DFT results

formula, symmetry, method, remark, energy of mixing from InSb2O4Br and InSb2O4Cl in the P4/mmm structure [meV/atom]
In2Sb4O8BrCl, I4/mmm, hybrid DFT (HSE06), doubtful: it includes the strain energy of another functional's geometry, 1.729